According to rev-vdW-DF2, H abstraction from HCOOH* forming COOH* and H* on Rh(211) functionalized with 1.7 acac per nm² (1.78 nm² cell, acac: acetylacetonate) (remark: this method missed its lab check on clean surfaces' barriers; any barrier to entering the layer is left out; no saddle, as the path falls straight to the products) has an energy of the proposed path's top relative to the gas-phase reactant of -0.77 eV.
At the HSE06 ΔSCF on r²SCAN+rVV10 geometries level, a Br atom (bonded to Al of the surface; accepting an H bond from O) of reacted HBr (split into Br (on Al) and H (on O)) on bare α-Al2O3(1-102) (coverage 0.82 per nm²) (remark: its lab check passed, but had no case like this; other products may be lower) shows a core-level Br 3d5/2 binding energy (from the vacuum level of the adsorbate-free surface, calibrated to one measured line) of 73.78 eV.
According to LDA, a (111) superlattice of rock-salt SrO and BaO (3 and 1 cation planes in turn, stress-free, space group R-3m, pseudocubic axes a ≤ b ≤ c) (remark: not checked against measurements) has a lattice constant a of 5.161 Å, a lattice constant b of 5.161 Å, a lattice constant c of 5.161 Å, a volume per formula unit of 34.37 Å³ and a largest deviation of a cell angle from 90° of 0.2 degrees.
At the HSE06 ΔSCF on r²SCAN geometries level, a complex of Al on the Hf site and Si on the Hf site in HfZrO4 [Pc, #7] (polar orthorhombic phase, Hf and Zr in alternate (001) planes, charge -1, atom: Si with 4 O at 1.64 to 1.69 Å, part of the defect) (remark: such values missed their lab check; the frozen core may make Si's shifts 10 to 20% too large) shows a core-level Si 2p binding-energy shift (relative to Si on Hf's site at charge 0) of -0.47 eV.
According to HSE06, near-interface V_O, SiO2 on the polar faces of GaN (6.1 Å into the amorphous SiO2 from interface 1, the Ga face, (0001), of GaN against SiO2, total charge 0, reaction: Si-Si + a free H atom → Si• + H-Si, or a bridge of H) (remark: one path at one site in one model; not checked against measurements) has a reverse barrier of 2.02 eV.
At the HSE06 level, a complex of Hf on the Si site and interstitial O in alpha-quartz SiO2 [P3221, #154] (energetically preferred configuration in each charge state) (remark: the supercell may bias an open shell's anisotropy; not checked against measurements) shows a slope of the formation energy with tensile biaxial strain in the (001) plane (charge -1, Fermi level at the valence band top) of -116 meV/%, a slope of the formation energy with tensile strain under uniaxial stress along [100] (charge -1, Fermi level at the valence band top, minimum over orientations) of -86 meV/% and a slope of the formation energy with tensile strain under uniaxial stress along [100] (charge -1, Fermi level at the valence band top, maximum over orientations) of -13 meV/%.
At the B3LYP-D4/C-PCM level, the first intermediate in the aqueous cleavage of the Si-Si bond of Si(NH2)3-SiH3 (a cluster model of silicon-rich nitride) by HF2⁻ (3 further explicit waters, etchant at 1 mol/L, associative path; at this point: adduct) shows a Si-Si distance (bond to the leaving group) of 2.357 Å, a Si-F distance (new bond) of 1.740 Å and an angle between the new bond and the bond to the leaving group of 89 degrees.
At the r²SCAN on HSE06 geometries level, substitutional Co in diamond-cubic Ge (at the measured lattice, charge -2, spin 3/2, about Td symmetry, nucleus: Ge with 4 Ge at 2.45 to 2.46 Å, 8.01 Å from the atom with the most spin, mean of 12 alike) (remark: the isotropic part lacks core polarization) shows an isotropic ⁷³Ge hyperfine coupling a of -1.85 MHz and an axial ⁷³Ge hyperfine coupling b (A∥ = a + 2b) of -0.11 MHz.
According to B3LYP-D4/C-PCM, the first intermediate in the aqueous cleavage of the Si-N bond of SiF2-NH in the ring SiF2NH(SiH2NH)3 (a cluster model of silicon nitride) by HF2⁻ (3 further explicit waters, etchant at 1 mol/L, associative path; at this point: adduct) has a Si-N distance (bond to the leaving group) of 1.727 Å.
According to r²SCAN, an O atom (bonded to 1 In and 3 Zn; 3.78 Å from the defect) at an O vacancy (charge +2; the missing O was bonded to 1 In, 1 Ga and 2 Zn; nearest metals Zn at 2.1 Å, Zn at 2.3 Å, Ga at 2.3 Å, In at 2.6 Å and Ga at 2.9 Å) in amorphous oxide with a metal composition of In:Ga:Zn = 1:1:4 (remark: such values missed their lab check; a learned potential made the glass) has a quadrupole coupling C_Q of ¹⁷O of 3.51 MHz and a field-gradient asymmetry η of 0.72.
According to HSE06 ΔSCF on r²SCAN+rVV10 geometries, a C atom (in C8H25HfN4; bonded to 3 H and N; one of 8 alike) of reacted Hf(NMe2)4 (turned into C8H25HfN4 (with H from the slab, on F)) on GaN(10-10), with one F on each top Ga and one H on each top N (surface coverage 1.01 nm⁻²) (remark: its lab check passed, but had no case like this; other products may be lower) has a core-level C 1s binding energy (from the vacuum level of the adsorbate-free surface, calibrated to one measured line) of 291.40 eV.
At the HISS level, Se_Si + H near the SiO2/Si(001) interface (3.7 Å from interface 1 on the Si side) (remark: one site in one model; not checked against measurements) shows a binding energy (positive if bound) relative to a free H atom (charge +1 before and after) of 2.73 eV, a binding energy (positive if bound) relative to a free H atom (charge 0 before and after) of 2.56 eV, a binding energy (positive if bound) relative to a free H atom (Fermi level at the VBM of Si) of 2.22 eV, a binding energy (positive if bound) relative to a free H atom (Fermi level at mid-gap of Si) of 2.73 eV and a binding energy (positive if bound) relative to a free H atom (Fermi level at the CBM of Si) of 2.62 eV.